Calculated properties

At the DFT (r2SCAN) level, the 193Ir Mössbauer spectrum of V6CoIr [Pm-3] shows an isomer shift (IS) at the Ir site relative to Ir metal of 2.60 mm/s.